Simulation summary

bilayer with TeO<sub>2</sub> on top of BiTeCl; HSE06 with r2SCAN's spin-orbit shift; computed band gap E<sub>g</sub> of the top layer: 3.67 eV